First-principles data

CCSD(T)//ωB97X-D3(BJ) run on gas-phase dissociation InMe(OEt) → InMe + OEt (remark: not checked against measurements; a structure keeps a stray imaginary mode) finished: bond dissociation energy at 0 K = 1.86 eV
r2SCAN-D4//ωB97X-D3(BJ) run on vapor-phase elimination of atomic F from MoF5(NCO) to give MoF4(NCO) (remark: not checked against measurements) finished: bond dissociation energy at 0 K = 4.07 eV
CCSD(T)//ωB97X-D3(BJ) run on the gas-phase dissociation AlMe2(OAc) → AlMe(OAc) + CH3 (remark: not checked against measurements) finished: bond dissociation energy at 0 K = 3.70 eV
B2GP-PLYP-D3(BJ)//ωB97X-D3(BJ) run on vapor-phase Cr(CO)3 splitting into neutral Cr(CO)2 and CO fragments (remark: not checked against measurements; a ground state's spin is unsure) finished: bond dissociation energy at 0 K = 1.35 eV
r2SCAN-D4//ωB97X-D3(BJ) run on gas-phase dissociation (CF3)2C=CH2 → CF3CCH2 + CF3, parent molecule: hexafluoroisobutene (remark: not checked against measurements) finished: bond dissociation energy at 0 K = 4.15 eV
r2SCAN-D4//ωB97X-D3(BJ) run on gas-phase dissociation InCl(OiPr) → In(OiPr) + Cl (remark: not checked against measurements) finished: bond dissociation energy at 0 K = 2.28 eV
CCSD(T)//ωB97X-D3(BJ) run on vapor-phase elimination of atomic H from GaH2(OH2) to give GaH(OH2) (remark: not checked against measurements) finished: bond dissociation energy at 0 K = 1.77 eV
ωB97M-V//ωB97X-D3(BJ) run on the gas-phase dissociation WO(NMe2) → WO + NMe2 (remark: not checked against measurements; a ground state's spin is unsure) finished: bond dissociation energy at 0 K = 3.42 eV
PBE0-D3(BJ)//ωB97X-D3(BJ) run on the gas-phase dissociation Pt(CO)2(PH3) → Pt(CO)2 + PH3 (remark: not checked against measurements) finished: bond dissociation energy at 0 K = 1.00 eV
r2SCAN-D4//ωB97X-D3(BJ) run on the gas-phase dissociation WCl3(NH2) → WCl2(NH2) + Cl (remark: not checked against measurements) finished: bond dissociation energy at 0 K = 3.89 eV
CCSD(T)//ωB97X-D3(BJ) run on gas-phase dissociation SiMe2(OiPr) → SiMe(OiPr) + CH3 (remark: not checked against measurements) finished: bond dissociation energy at 0 K = 2.15 eV
r2SCAN-D4//ωB97X-D3(BJ) run on gas-phase dissociation AlH2(NHtBu) → AlH(NHtBu) + H (remark: not checked against measurements) finished: bond dissociation energy at 0 K = 3.44 eV
PBE0-D3(BJ)//ωB97X-D3(BJ) run on gas-phase dissociation ZnEt2(NHMe2) → ZnEt(NHMe2) + C2H5 (remark: not checked against measurements) finished: bond dissociation energy at 0 K = 2.76 eV
ωB97M-V//ωB97X-D3(BJ) run on vapor-phase elimination of atomic Cl from CFClI2 to give CFI2 (remark: not checked against measurements) finished: bond dissociation energy at 0 K = 3.17 eV
B2GP-PLYP-D3(BJ)//ωB97X-D3(BJ) run on gas-phase dissociation NEt2 → NEt + C2H5, parent molecule: diethylaminyl radical (remark: not checked against measurements) finished: bond dissociation energy at 0 K = 3.05 eV
ωB97M-V//ωB97X-D3(BJ) run on vapor-phase elimination of atomic H from MoH2Cl to give MoHCl (remark: not checked against measurements) finished: bond dissociation energy at 0 K = 2.46 eV
r2SCAN-D4//ωB97X-D3(BJ) run on vapor-phase elimination of atomic F from TiF(OH) to give Ti(OH) (remark: not checked against measurements; a ground state's spin is unsure) finished: bond dissociation energy at 0 K = 6.60 eV
r2SCAN-D4//ωB97X-D3(BJ) run on the gas-phase dissociation PMe2(iPr) → PMe2 + iPr (remark: not checked against measurements) finished: bond dissociation energy at 0 K = 2.55 eV
PBE0-D3(BJ)//ωB97X-D3(BJ) run on gas-phase dissociation GeCl(OEt) → GeCl + OEt (remark: not checked against measurements; a structure keeps a stray imaginary mode) finished: bond dissociation energy at 0 K = 3.73 eV
r2SCAN-D4//ωB97X-D3(BJ) run on gas-phase dissociation GaMe(OiPr) → Ga(OiPr) + CH3 (remark: not checked against measurements) finished: bond dissociation energy at 0 K = 0.91 eV
r2SCAN-D4//ωB97X-D3(BJ) run on the gas-phase dissociation RhOCl → RhCl + O (remark: not checked against measurements) finished: bond dissociation energy at 0 K = 4.32 eV
B2GP-PLYP-D3(BJ)//ωB97X-D3(BJ) run on vapor-phase elimination of atomic Br from C2F5Br to give C2F5, parent molecule: bromopentafluoroethane (remark: not checked against measurements) finished: bond dissociation energy at 0 K = 2.80 eV
ωB97M-V//ωB97X-D3(BJ) run on gas-phase dissociation SnCl3(NEtMe) → SnCl3 + NEtMe (remark: not checked against measurements) finished: bond dissociation energy at 0 K = 2.49 eV
ωB97M-V//ωB97X-D3(BJ) run on the gas-phase dissociation CuFCl → CuCl + F (remark: not checked against measurements) finished: bond dissociation energy at 0 K = 3.31 eV
CCSD(T)//ωB97X-D3(BJ) run on gas-phase dissociation PtMe2 → PtMe + CH3 (remark: not checked against measurements; includes a large, rough spin-orbit shift) finished: bond dissociation energy at 0 K = 2.78 eV
r2SCAN-D4//ωB97X-D3(BJ) run on vapor-phase elimination of atomic H from CHFBrI to give CFBrI (remark: not checked against measurements) finished: bond dissociation energy at 0 K = 3.80 eV
ωB97M-V//ωB97X-D3(BJ) run on gas-phase dissociation MoCl2(NCMe)2 → MoCl(NCMe)2 + Cl, NCMe: acetonitrile (remark: not checked against measurements) finished: bond dissociation energy at 0 K = 4.64 eV
B2GP-PLYP-D3(BJ)//ωB97X-D3(BJ) run on gas-phase dissociation Mo(CO)(PMe3) → Mo(CO) + PMe3 (remark: not checked against measurements; spin-contaminated) finished: bond dissociation energy at 0 K = 2.05 eV
CCSD(T)//ωB97X-D3(BJ) run on gas-phase diatomic CdF dissociating to Cd + F (remark: not checked against measurements) finished: bond dissociation energy at 0 K = 2.44 eV
PBE0-D3(BJ)//ωB97X-D3(BJ) run on the gas-phase dissociation MgCp2 → MgCp + Cp (remark: not checked against measurements) finished: bond dissociation energy at 0 K = 3.32 eV
ωB97M-V//ωB97X-D3(BJ) run on vapor-phase elimination of atomic H from CHF2CHF2 to give CHF2CF2, parent molecule: 1,1,2,2-tetrafluoroethane (remark: not checked against measurements) finished: bond dissociation energy at 0 K = 4.38 eV
ωB97M-V//ωB97X-D3(BJ) run on the gas-phase dissociation SiHEt3 → SiEt3 + H (remark: not checked against measurements) finished: bond dissociation energy at 0 K = 4.05 eV